With r²SCAN, we obtain for neutral Al on the vanadium site (Al<sub>V</sub>) (site 2 of 2) in hexagonal V<sub>4</sub>InAlC<sub>2</sub> [P-6m2] (32-site supercell) an electronic density of states near the Fermi level (within about 0.4 eV) of 0.559 states/eV per atom.
With optPBE-vdW, we obtain for Zn-site Ag (Ag<sub>Zn</sub>) (next to 1 W, 5 Zn and 8 Zr) in tetragonal Zr<sub>4</sub>WZn<sub>3</sub> [P4/mmm] (substitution level 1/12) an electronic density of states near the Fermi level (within about 0.4 eV) of 0.756 states/eV per atom.
Calculations on Zn-site Ni (Ni<sub>Zn</sub>) (site 2 of 3) in monoclinic Y<sub>6</sub>Zn<sub>5</sub>Sn [C2/m] (substitution level 1/10) with HSE yield an electronic density of states near the Fermi level (within about 0.4 eV) of 0.525 states/eV per atom.
With r²SCAN, we obtain for a neutral Mo vacancy (site 2 of 2) in Mo2VSnS8 [P3m1] (36-atom cell) an electronic density of states near the Fermi level (within about 0.4 eV) of 0.162 states/eV per atom, a spin polarization near E<sub>F</sub> of -4.29 %, a net spin magnetic moment per cell of 3.052 μ_B and a largest on-site spin moment of 1.063 μ_B.
With GGA-PBEsol, we obtain for Ti2Mn4Al3 [P-3m1] an electronic density of states near the Fermi level (within about 0.4 eV) of 0.727 states/eV per atom, a spin polarization near E<sub>F</sub> of -53.25 % and a largest on-site spin moment of 1.467 μ_B.
Calculations on hexagonal Ti<sub>4</sub>GaC<sub>2</sub>Se [P-6m2] with r²SCAN yield an electronic density of states near the Fermi level (within about 0.4 eV) of 0.321 states/eV per atom.
With HSE, we obtain for neutral O at an interstitial site (O<sub>i</sub>) in orthorhombic Sr<sub>2</sub>Bi<sub>3</sub> [Pnna] (40-site supercell) an electronic density of states near the Fermi level (within about 0.4 eV) of 0.257 states/eV per atom.
With LDA, we obtain for a neutral vacant Hf site (Va<sub>Hf</sub>) in rhombohedral Hf<sub>2</sub>V<sub>3</sub>Fe [R-3m] (24-site supercell) an electronic density of states near the Fermi level (within about 0.4 eV) of 1.261 states/eV per atom.
With HSE, we obtain for W-site Cd (Cd<sub>W</sub>) in hexagonal WC [P-6m2] (substitution level 1/18) an electronic density of states near the Fermi level (within about 0.4 eV) of 0.124 states/eV per atom.
With LDA, we obtain for Te substituting for S in NbMoSSe3 [Pmm2] (1 in 4) an electronic density of states near the Fermi level (within about 0.4 eV) of 0.554 states/eV per atom.
Calculations on monoclinic Zr<sub>4</sub>IrPt<sub>7</sub>Ag<sub>4</sub> [C2] (distant dopant pair) with LDA yield an electronic density of states near the Fermi level (within about 0.4 eV) of 0.380 states/eV per atom.
With LDA, we obtain for Si-site Ga (Ga<sub>Si</sub>) (site 4 of 6) in monoclinic Si<sub>2</sub>CGe [Cm] (Ga doping level: 5.56%) an electronic density of states near the Fermi level (within about 0.4 eV) of 0.127 states/eV per atom.
With r²SCAN, we obtain for In-site Bi (Bi<sub>In</sub>) in rhombohedral Sc<sub>3</sub>InS [R-3m] (substitution level 1/7) an electronic density of states near the Fermi level (within about 0.4 eV) of 0.735 states/eV per atom.
With rMS-RPBEl, we obtain for Ge-site Bi (Bi<sub>Ge</sub>) in D03 Fe<sub>3</sub>Ge (substitution level 1/8) an electronic density of states near the Fermi level (within about 0.4 eV) of 0.810 states/eV per atom, a spin polarization near E<sub>F</sub> of -25.63 %, a net spin magnetic moment per cell of 48.06 μ_B and a largest on-site spin moment of 2.554 μ_B.
With SG4, we obtain for Hf-site Cd (Cd<sub>Hf</sub>) in hexagonal Hf<sub>2</sub>S [P6<sub>3</sub>/mmc] (substitution level 1/16) an electronic density of states near the Fermi level (within about 0.4 eV) of 0.409 states/eV per atom.
Calculations on Zn-site Mg (Mg<sub>Zn</sub>) (site 2 of 2) in tetragonal Pd<sub>12</sub>Zn<sub>3</sub>Bi [P4/mmm] (substitution level 1/6) with r²SCAN yield an electronic density of states near the Fermi level (within about 0.4 eV) of 0.727 states/eV per atom.